amorphous gallium zinc oxide with an atomic Ga:Zn ratio of 1:1, Zn atom (bonded to 4 O; to 5 O without the defect; 1.83 Å from the defect) at an O vacancy (charge 0; the missing O was bonded to 1 Ga and 3 Zn; nearest metals Zn at 1.4 Å, Zn at 1.8 Å, Zn at 2.1 Å, Ga at 2.2 Å and Ga at 3.5 Å) | r²SCAN (remark: such values missed their lab check; a learned potential made the glass; the sign means little, as η is near 1) | quadrupole coupling C_Q of ⁶⁷Zn -9.6 MHz | field-gradient asymmetry η 0.92
amorphous In-Ga-Zn oxide (In:Ga:Zn = 1:1:4), Zn atom (bonded to 5 O; to 4 O without the defect; 3.79 Å from the defect) at an O vacancy with one H 4.2 Å away (charge -1; as H on metal; the missing O was bonded to 1 In and 3 Zn; the metals nearest to the vacant site are Ga at 1.5 Å, In at 1.8 Å, Zn at 2.5 Å, Zn at 2.6 Å and Zn at 3.3 Å) | HSE06 on r2SCAN geometries (remark: such values missed their lab check; a learned potential made the glass; metals trap two of the electrons, and in HSE06 such forms are almost never as stable as charge +1) | quadrupole coupling C_Q of ⁶⁷Zn 15.8 MHz
amorphous In-Ga-Zn-O (In:Ga:Zn = 5:1:6), Zn atom (neighbours O at 1.97, 1.99 and 2.03 Å; H at 1.54 Å; nearest metal Zn at 2.97 Å; 1.54 Å from the defect) at an O vacancy with one H 2.6 Å away (charge -1; as H on metal; the missing O was bonded to 2 In and 2 Zn; the metals nearest to the vacant site are In at 1.6 Å, In at 1.9 Å, Zn at 2.6 Å, Zn at 2.7 Å and Zn at 2.9 Å) | LAK on r2SCAN geometries (remark: such values missed their lab check; a learned potential made the glass; it may ionize in a larger cell; metals trap two of the electrons, and in HSE06 such forms are almost never as stable as charge +1) | quadrupole coupling C_Q of ⁶⁷Zn -25.4 MHz | field-gradient asymmetry η 0.32
amorphous In-Ga-Zn oxide (In:Ga:Zn = 1:1:2), Zn atom (bonded to 4 O; 3.38 Å from the defect) at an O vacancy holding two H (charge +2; as one H on metal and a hydroxyl; the missing O was bonded to 1 Ga and 2 Zn; nearest metals Ga at 1.9 Å, Zn at 2.0 Å, Zn at 2.5 Å, Ga at 3.3 Å and Zn at 3.4 Å) | HSE06 on r2SCAN geometries (remark: such values missed their lab check; a learned potential made the glass) | quadrupole coupling C_Q of ⁶⁷Zn 33.2 MHz